DFT results

the second intermediate in the aqueous cleavage of the Ge-Si bond of GeH2(OH)-SiH3 (a cluster model of SiGe) by F⁻ with NH4⁺, 3 further explicit waters, etchant at 1 mol/L, its parts already together, associative path; at this point: with the bond broken and a new group on the center by ωB97M-V/SMD//B3LYP-D4 -> central Ge atomic charge (IAO) 1.23 e, leaving Si atom charge (IAO) -0.26 e, Wiberg bond order of the new Ge–F bond 0.56
intermediate in the aqueous cleavage of the Ge-Si bond of GeH(SiH3)(OH)-SiH3 (a cluster model of SiGe) by F⁻ with NH4⁺, 3 further explicit waters, etchant at 1 mol/L, its parts already together, direct path with no adduct; at this point: with the bond broken and a new group on the center by ωB97M-V/SMD//B3LYP-D4 -> central Ge atomic charge (IAO) 1.04 e, leaving Si atom charge (IAO) -0.28 e, Wiberg bond order of the new Ge–F bond 0.55